wurtzite AlN in P63mc, Li on Al's site next to Sc on Al's site, charge -1, spin 1/2, about Cs symmetry, nucleus: N with 4 Al at 1.89 to 1.91 Å, 2.89 Å from the atom with the most spin, mean of 2 alike by r2SCAN on HSE06 geometries (remark: in a test radical the isotropic part was over 25% off the all-electron value) -> isotropic hyperfine parameter A$_{iso}$ of ¹⁴N 4.34 MHz, axial part b of the ¹⁴N hyperfine interaction (A∥ = a$_{iso}$ + 2b) 2.45 MHz
h-BN, Al$_\text{B}$ defect, at the measured lattice, charge -1, spin 1/2, about Cs symmetry, nucleus: N with 3 B at 1.44 to 1.50 Å, 1.5 Å from the atom with the most spin by DD-PBE0 on HSE06 geometries (remark: this charge is never the stable one) -> isotropic hyperfine parameter A$_{iso}$ of ¹⁴N 25.9 MHz, axial part b of the ¹⁴N hyperfine interaction (A∥ = a$_{iso}$ + 2b) 4.03 MHz, ¹⁴N quadrupole coupling constant e²qQ/h 0.77 MHz, Voronoi spin population of the atom 0.083 electrons
wurtzite GaN, nearest-neighbor Mg$_\text{Ga}$–Mn$_\text{Ga}$ pair, charge +1, spin 1, about Cs symmetry, nucleus: N with 1 Mn at 1.76 Å, 2 Ga at 2.02 Å and 1 Mg at 2.14 Å, 1.76 Å from the atom with the most spin by PBEsol on HSE06 geometries -> isotropic hyperfine parameter A$_{iso}$ of ¹⁴N -1.23 MHz, axial part b of the ¹⁴N hyperfine interaction (A∥ = a$_{iso}$ + 2b) -1.57 MHz, Voronoi spin population of the atom 0.046 electrons